Computed values

r2SCAN+D4 run on trigonal BiSb4Te2 in P-3m1 finished: net magnetization = 0.0 μ_B/atom
DFT-r2SCAN run on Sc2Fe3Co in P63/mmc finished: net magnetization = 1.1 μ_B/atom